crystal	system	theory	remark	workfunction [eV]
carbon	2D sheet, biaxial strain ε∥ = -1%	HSE06 hybrid DFT	doubtful	4.18
niobium diselenide	2D sheet, +2% uniaxial strain along the shortest lattice vector	DFT (PBE)	-	5.56
H2FeO2	sheet, +0.5% biaxial strain in its plane	DFT (PBEsol)	-	1.54
SbVN2Cl2	sheet	MS2	-	5.70
vanadium diselenide	2D sheet, +1% uniaxial strain along the shortest lattice vector	DFT (PBE)	not the ground state	5.02
PbSTe	sheet, on the lattice of SnSTe	DFT (PBEsol)	doubtful	5.39
Hf2Sn2TeS3Se4	2D sheet, biaxial strain ε∥ = -1%	DFT (PBE)	-	5.79
NbWS4	2D sheet, biaxial strain ε∥ = +1.5%	DFT (PBE)	-	5.96
TaSnS2Se2	sheet, +1.6% biaxial strain in its plane	revPBE	doubtful	5.20
titanium ditelluride	2D sheet	DFT (PBE)	-	4.86
Fe2SbPSe6	sheet, +3% biaxial strain in its plane	revPBE	doubtful	4.26
TiSnTaS6	sheet	r2SCAN meta-GGA	doubtful	5.72
nickel selenide	2D sheet, biaxial strain ε∥ = +2%	PBE+SOC	-	4.51
SnMoS4	2D sheet	DFT (PBEsol)	-	5.99
ZrTe2	sheet, +1.5% biaxial strain in its plane	DFT (PBEsol)	-	5.00
niobium ditelluride	2D sheet	revPBE	-	4.94
ReSeTe	2D sheet	DFT (PBEsol)	-	3.71
MnGaAlSe4	sheet	DFT (PBE)	doubtful	3.75
Ti2Sn2SSe7	2D sheet, in the unit cell of Zr2Sn2SSe7	DFT (PBEsol)	-	5.92
TiSnSe4	2D sheet, biaxial strain ε∥ = +1.5%	DFT (PBEsol)	-	5.91
CuGaSeTe	2D sheet	DFT (PBEsol)	doubtful	4.88
VSnSe4	2D sheet, biaxial strain ε∥ = +0.8%	DFT (PBEsol)	-	5.47
PdNb2S6	2D sheet	r2SCAN meta-GGA	-	5.74
Sn2SiTe4Se2	sheet	DFT-LDA	-	5.46